Computed values

| compound | case | theory | remark | result |
|---|---|---|---|---|
| Ir(111), with a quarter layer of O in fcc hollows (2×2) | Si atom (in Cl3Si; bonded to 3 Cl, and to O of the surface) of reacted SiCl4 (split into Cl3Si (on Ir and O) and Cl (on Ir)), coverage 0.98 per nm² | r2SCAN+rVV10 | other products may be lower | shortest bond length Si-Cl 2.02 Å; longest bond length Si-Cl 2.13 Å; bond length Si-O (to the surface) 1.57 Å; height above the adsorbate-free surface's top heavy atom 1.9 Å |
| amorphous Al₂O₃ surface at a coverage of 7.2 OH per nm² | Si atom (in Cl2Si; bonded to 2 Cl, and to O and Al of the surface) of reacted SiCl2 (turned into Cl2HOSi (with OH from the slab, on Al)), coverage 0.90 per nm² | r2SCAN+rVV10 | one small patch, and a learned potential made the glass; the surface is metastable, as it has a lower form; other products may be lower | shortest bond length Si-Cl 2.09 Å; longest bond length Si-Cl 2.12 Å; bond length Si-O (to the surface) 1.66 Å; bond length Si-Al (to the surface) 2.48 Å; height above the adsorbate-free surface's top heavy atom 0.1 Å |
| amorphous InGaZnO4 with 6.9 OH per nm² | Si atom (in Cl3Si; bonded to 3 Cl, and to O of the surface) of reacted SiCl4 (split into Cl3Si (on O) and Cl (on Ga)), coverage 0.86 per nm² | r2SCAN+rVV10 | one small patch, and a learned potential made the glass; the surface is metastable, as it has a lower form; other products may be lower | shortest bond length Si-Cl 2.03 Å; longest bond length Si-Cl 2.06 Å; bond length Si-O (to the surface) 1.58 Å; height above the adsorbate-free surface's top heavy atom 0.6 Å |